Calculations on the gas-phase reaction Ge(OMe)4 + H2O → Ge(OH)(OMe)3 + MeOH with PBE0-D3(BJ) (remark: not checked against measurements; the barrier from the reactants' complex may be much higher) yield an activation enthalpy at 298 K (one step, from separated reactants) of 46.8 kJ/mol and an activation entropy at 298 K and 1 bar (one step, from separated reactants) of -165 J/(mol K).
With RPBE ΔSCF on r2SCAN+rVV10 geometries, we obtain for a Br atom (in Br4Hf; bonded to Hf, and to W of the surface; one of 2 alike) of reacted HfBr4 (split into Br2Hf (on W) and 2 × Br (on W)) on bare W(110) (coverage 0.88 per nm²) (remark: its lab check passed, but had no case like this; other products may be lower) a core-level Br 3d5/2 binding energy (from the Fermi level, calibrated to one measured line) of 69.51 eV.
With r2SCAN, we obtain for an O atom (bonded to 1 In and 2 Ga; 1.73 Å from the defect) at interstitial H (charge +1; as a hydroxyl; nearest metals Ga at 2.4 Å, Zn at 2.6 Å, Ga at 2.6 Å, In at 2.7 Å and In at 2.7 Å) in non-crystalline InGaZnO4 formed by cooling at 270 kelvin per picosecond (remark: such values missed their lab check; a learned potential made the glass) a quadrupole coupling C_Q of ¹⁷O of 3.89 MHz and a field-gradient asymmetry η of 0.17.
With HSE06 ΔSCF, we obtain for a Si atom (bonded to 1 H at 1.67 Å and 4 Si at 2.35 to 2.54 Å; bonded to the added H; 8.8 Å into the Si from the interface) at interstitial H (charge -1; 7.9 Å into the Si from the interface) in a stack of Si4O5N2 on Si(001) (remark: atoms' shifts narrowly missed their lab check; one small model of the interface; the frozen core made Si's shifts 12% too large in test molecules) a core-level Si 2p binding-energy shift (relative to the mean line inside the Si without the defect) of -0.43 eV.
With LC-ωPBE-D3(BJ)/SMD//B3LYP-D4, we obtain for F⁻-assisted hydrolysis of the Si–O bond in SiF3-OSi(OH)3 (SiO2 cluster model) in aqueous solution (1 M etchant, 3 more waters treated explicitly, associative channel) (remark: this method missed its lab check) a Gibbs energy barrier at 25 °C (largest rise from the reactants or any minimum reached first, even off the path) of 72.6 kJ/mol and a log10 of the Eyring rate per bond in s⁻¹ (25 °C, 1 mol/L of etchant) of 0.1.
Calculations on Rh(Sn) in rutile tin(IV) oxide (space group P42/mnm) (charge -1, atom: Sn with 6 O at 2.04 to 2.09 Å, 3.2 Å from the defect) with HSE06 ΔSCF on r2SCAN geometries (remark: such values missed their lab check, which had only other elements) yield a core-level Sn 3d binding-energy shift (relative to the perfect crystal) of -0.55 eV.
With LAK, we obtain for ZrGeTe (space group P4/nmm) (r2SCAN structure) a ballistic conductance per area (across the (001) plane) of 0.0733 ×10¹⁵ S/m², a ballistic conductance per area (across the (100) plane) of 0.302 ×10¹⁵ S/m², a ballistic conductance per area (across the (110) plane) of 0.280 ×10¹⁵ S/m², a ballistic conductance per area (across the (101) plane) of 0.286 ×10¹⁵ S/m² and a ballistic conductance per area (across the (111) plane) of 0.271 ×10¹⁵ S/m².
Calculations on the etch step (*NH)(*O)2SiF + HF(g) + H2O(g) → (*O)2SiF2···*NH2 + H2O(g) (HF adding across the Si-N back bond, with H2O as the proton's relay; NH in place of one of the site's O neighbours) on α-cristobalite SiO2(101) with a single-silanol density of 4.9 × 10^14 cm⁻² (1.63 nm² surface cell) with transition-state theory on ωB97M-V//r2SCAN+rVV10 (remark: r2SCAN+rVV10 missed its lab check on barriers) yield a log10 of the rate constant of crossing the barrier in s⁻¹ (from the adsorbed state, 25 °C) of -4.2, a log10 of the rate constant of crossing the barrier in s⁻¹ (from the adsorbed state, 250 °C) of 2.5 and a log10 of the rate constant of crossing the barrier in s⁻¹ (from the adsorbed state, 600 °C) of 6.0.